compound	space group	method	energy relative to the Amm2 structure [meV/atom]
cubic TiBaO$_3$	-	PET-OMAD-S (machine-learned potential)	5.50
orthorhombic Zr$_2$LaNaO$_6$	No. 44	r²SCAN+D3(BJ)-ATM	-27.71